Computed values

Calculations on La3Ru4P4 (Immm) with r2SCAN yield a bulk modulus B of 138 GPa.

With r2SCAN, we obtain for Cs2RbIrO4 (I-4m2) a conduction-band effective mass parallel to the ab plane of 2.0 mₑ and an electron effective mass along [001] of 2.6 mₑ.